Computed values

compound & case & method & remark & energy of the oxygen vacancy filling reaction with half a molecule of Cl2 (defect charge 0 unfilled and +1 filled, Fermi level at the conduction band minimum, negative if favoured) [eV] & energy of the oxygen vacancy filling reaction with half a molecule of Cl2 (defect charge +2 unfilled and +1 filled, Fermi level at the conduction band minimum, negative if favoured) [eV] \\
\hline
substitutional Cl at the O site in a-InGaZnO with In:Ga:Zn = 10:1:1 & at the oxygen site bound to gallium at 1.86 and 1.87 Å and to zinc at 1.97 Å before defect formation & HISS & a learned potential made the glass; not checked against measurements; one site in one model & -3.86 & -2.39 \\